MACE-MPA-0 (machine-learned potential) predicts that SrCaTiSnO6 (Pmm2, no. 25) has a formation energy of -2.8 eV/atom.
DFT-PBEsol gives ordered In1.5Al0.5AuSb3 (C222, no. 21) a formation energy of 0.0 eV/atom.